Calculations on TaNiSi2 (space group Pmm2) with PET-OMat-S (machine-learned potential) yield a lowest ω_opt(Γ) (< 0 if imaginary) of 45.39 cm-1.

With PET-OMat-S (machine-learned potential), we obtain for a sheet of InTe (on the lattice of InSe) a lowest ω_opt(Γ) (< 0 if imaginary) of 29.76 cm-1.

Calculations on a 2D sheet of BiSbSTe2 with r2SCAN meta-GGA yield a lowest ω_opt(Γ) (< 0 if imaginary) of 36.03 cm-1.

With PET-OMat-S+D3(BJ) (machine-learned potential), we obtain for WMoSSe3 (space group Cm) a lowest ω_opt(Γ) (< 0 if imaginary) of 107.2 cm-1.